Task: estimate the vdW-DF2 result for IrAlF₆ (R-3, rhombohedral).
Answer: E_form -2.74 eV/atom

Task: estimate the SOGGA result for RbKF2 (Fm-3m).
Answer: E_form -2.57 eV/atom